Simulation summary

Within r²SCAN, VAgK₂Se₄(100) surface [Fddd] (t_film = 7.3 Å) (remark: doubtful) is found to have a magnetic moment of 0.10 μB per atom.

A (110) surface slab of Zn₃Ni₂Pd (about 8 Å thick, with manganese in place of the outermost nickel) was studied in PBEsol, where its magnetic moment equals 0.62 μB per atom.

Within PBEsol, Ni₂Co₃Fe(100) surface [C2/m] (t_film = 10.4 Å) is found to have a magnetic moment of 1.50 μB per atom.

Cu4CoSi2S7 [C2] was studied in r2SCANh (remark: not the ground state), where its magnetic moment equals 0.21 μB per atom.

Within PBEsol, SnTiZr(001) surface [I4/mmm] (t_film = 7.8 Å) is found to have a magnetic moment of 0.15 μB per atom.

The (100) surface of CoPtNi2 [I4/mmm] (7.2 Å film) was studied in HSE06, where its magnetic moment equals 1.11 μB per atom.

Within WC, Ga₄Ru₅Mn [P4/mmm] is found to have a magnetic moment of 0.22 μB per atom.

Within HISS, MnInF₃ [C2/m] (remark: not the ground state) is found to have a magnetic moment of 1.00 μB per atom.

Au₂GdSi₂(100) surface [I4/mmm] (t_film = 8.5 Å) was studied in HSE06, where its magnetic moment equals 1.48 μB per atom.

GaNiRuMn(110) surface [F4̄3m] (t_film = 8.3 Å) was studied in mBEEF, where its magnetic moment equals 1.08 μB per atom.

IrK₂Cl₂Br₄(001) surface [C2/m] (t_film = 5.8 Å) was studied in r²SCAN, where its magnetic moment equals 0.11 μB per atom.

FeMnCaGe₂(100) surface [I4̄m2] (t_film = 5.8 Å) was studied in PBEsol, where its magnetic moment equals 0.83 μB per atom.